DFT results

With ωB97M-V//ωB97X-D3(BJ), we obtain for the gas-phase dissociation SnMe(OMe)⁻ → Sn(OMe) + CH3⁻ (remark: not checked against measurements) a D(0 K) of 3.10 eV.
With ωB97M-V//ωB97X-D3(BJ), we obtain for the gas-phase dissociation TeHMe⁺ → TeH + CH3⁺ (remark: not checked against measurements) a D(0 K) of 3.58 eV.
With ωB97M-V//ωB97X-D3(BJ), we obtain for SnCl3Br⁺ → Cl⁺ + SnCl2Br in the gas phase (remark: not checked against measurements) a D(0 K) of 5.71 eV.
Calculations on the gas-phase dissociation SnCl2(OEt)⁻ → SnCl(OEt)⁻ + Cl with ωB97M-V//ωB97X-D3(BJ) (remark: not checked against measurements) yield a D(0 K) of 4.56 eV.
With ωB97M-V//ωB97X-D3(BJ), we obtain for the gas-phase dissociation HfMeCl⁺ → HfMe + Cl⁺ (remark: not checked against measurements) a D(0 K) of 11.17 eV.
Calculations on the La(OH)⁻ + O dissociation channel of isolated LaO(OH)⁻ with ωB97M-V//ωB97X-D3(BJ) (remark: not checked against measurements) yield a D(0 K) of 7.32 eV.
With ωB97M-V//ωB97X-D3(BJ), we obtain for the gas-phase dissociation AcOMe⁺ → CH3CO + OCH3⁺ (rearranged) (parent molecule: methyl acetate) (remark: not checked against measurements) a D(0 K) of 1.32 eV.
Calculations on the gas-phase dissociation Y(MeCp)2⁺ → Y(MeCp) + MeCp⁺ with ωB97M-V//ωB97X-D3(BJ) (remark: not checked against measurements; a ground state's spin is unsure) yield a D(0 K) of 7.47 eV.
Calculations on the gas-phase dissociation AlH2⁻ → AlH + H⁻ with ωB97M-V//ωB97X-D3(BJ) (remark: not checked against measurements) yield a D(0 K) of 2.27 eV.
Calculations on the breakup of free Fe(CO)5⁺ into the CO⁺ fragment ion and its neutral partner Fe(CO)4 with ωB97M-V//ωB97X-D3(BJ) (remark: not checked against measurements; the double hybrid and the other functionals disagree; far from the other functionals; may be wrong, to judge by measurements; a ground state's spin is unsure) yield a D(0 K) of 8.25 eV.
With ωB97M-V//ωB97X-D3(BJ), we obtain for the gas-phase dissociation Cu(NMe2)2⁺ → Cu(NMe2)⁺ + NMe2 (remark: not checked against measurements; the double hybrid and the other functionals disagree; a ground state's spin is unsure; spin-contaminated; a structure keeps a stray imaginary mode) a D(0 K) of 2.74 eV.
Calculations on bond cleavage in isolated FeCl2(CO)⁻ giving FeCl2⁻ + CO with ωB97M-V//ωB97X-D3(BJ) (remark: not checked against measurements) yield a D(0 K) of 0.60 eV.
Calculations on the gas-phase dissociation Sn(tBu)(NMe2)3⁺ → Sn(tBu)(NMe2)2⁺ + NMe2 with ωB97M-V//ωB97X-D3(BJ) (remark: not checked against measurements) yield a D(0 K) of 1.54 eV.
Calculations on the fragmentation of gaseous VCl3(NCO)⁺ to VCl2(NCO)⁺ and a neutral Cl atom with ωB97M-V//ωB97X-D3(BJ) (remark: not checked against measurements) yield a D(0 K) of 2.83 eV.
With ωB97M-V//ωB97X-D3(BJ), we obtain for the gas-phase dissociation ZnMe(StBu)⁺ → ZnMe + StBu⁺ (rearranged) (remark: not checked against measurements) a D(0 K) of 1.52 eV.
With ωB97M-V//ωB97X-D3(BJ), we obtain for the gas-phase dissociation Mo(EtCp)(CO)2⁻ → Mo(EtCp)(CO)⁻ + CO (remark: not checked against measurements; a ground state's spin is unsure) a D(0 K) of 2.74 eV.
With ωB97M-V//ωB97X-D3(BJ), we obtain for the AsHBr⁻ + H dissociation channel of isolated AsH2Br⁻ (remark: not checked against measurements) a D(0 K) of 2.40 eV.
Calculations on the gas-phase dissociation Si(SiMe3)F2⁺ → Si(SiMe3)F + F⁺ with ωB97M-V//ωB97X-D3(BJ) (remark: not checked against measurements) yield a D(0 K) of 16.31 eV.
Calculations on the gas-phase dissociation Al(SiMe3)Cl⁺ (rearranged) → AlCl + SiMe3⁺ with ωB97M-V//ωB97X-D3(BJ) (remark: not checked against measurements; unsure, as CCSD(T) disagrees) yield a D(0 K) of 1.36 eV.
Calculations on the gas-phase dissociation InCl(AsH3)⁺ → In(AsH3) + Cl⁺ with ωB97M-V//ωB97X-D3(BJ) (remark: not checked against measurements) yield a D(0 K) of 9.18 eV.
Calculations on the gas-phase dissociation H2⁺ → H⁺ + H (parent molecule: hydrogen) with ωB97M-V//ωB97X-D3(BJ) (remark: not checked against measurements) yield a D(0 K) of 2.54 eV.
With ωB97M-V//ωB97X-D3(BJ), we obtain for the gas-phase dissociation Si(NCO)2⁺ → Si(NCO) + NCO⁺ (remark: not checked against measurements) a D(0 K) of 7.30 eV.
Calculations on the gas-phase dissociation BCl(OiPr)⁻ (in loosely held pieces) → BCl⁻ + OiPr with ωB97M-V//ωB97X-D3(BJ) (remark: not checked against measurements) yield a D(0 K) of 5.55 eV.
Calculations on NbH4⁺(g) dissociating from its rearranged geometry to NbH3(g) and H⁺(g) with ωB97M-V//ωB97X-D3(BJ) (remark: not checked against measurements; a structure keeps a stray imaginary mode) yield a D(0 K) of 8.48 eV.
Calculations on the gas-phase dissociation Mo(NtBu)Cl2⁺ → MoCl2 + NtBu⁺ (rearranged) with ωB97M-V//ωB97X-D3(BJ) (remark: not checked against measurements) yield a D(0 K) of 2.81 eV.
Calculations on the gas-phase dissociation ZnCl(NEtMe)⁺ → ZnCl + NEtMe⁺ (rearranged) with ωB97M-V//ωB97X-D3(BJ) (remark: not checked against measurements) yield a D(0 K) of 0.29 eV.
With ωB97M-V//ωB97X-D3(BJ), we obtain for the gas-phase dissociation Ta(OMe)⁺ → Ta + OCH3⁺ (rearranged) (remark: not checked against measurements; includes a large, rough spin-orbit shift; a ground state's spin is unsure; an atom's spin-orbit lowering may be too small) a D(0 K) of 4.75 eV.
With ωB97M-V//ωB97X-D3(BJ), we obtain for the fragmentation of gaseous HfCl3(NH3)⁺ to HfCl2(NH3)⁺ and a neutral Cl atom (remark: not checked against measurements) a D(0 K) of 5.30 eV.
Calculations on bond cleavage in isolated MoF(NH2)⁻ giving MoF⁻ + NH2 with ωB97M-V//ωB97X-D3(BJ) (remark: not checked against measurements; a ground state's spin is unsure) yield a D(0 K) of 3.43 eV.
With ωB97M-V//ωB97X-D3(BJ), we obtain for the gas-phase dissociation Co(MeCp)H⁺ (rearranged) → Co(MeCp)⁺ + H (remark: not checked against measurements) a D(0 K) of 2.32 eV.
With ωB97M-V//ωB97X-D3(BJ), we obtain for the fragmentation of gaseous CH3CHF⁺ to CH3CF⁺ and a neutral H atom (parent molecule: 1-fluoroethyl radical) (remark: not checked against measurements) a D(0 K) of 4.86 eV.
With ωB97M-V//ωB97X-D3(BJ), we obtain for the breakup of free BCl(PH3)⁺ into the PH3⁺ fragment ion and its neutral partner BCl (remark: not checked against measurements) a D(0 K) of 2.75 eV.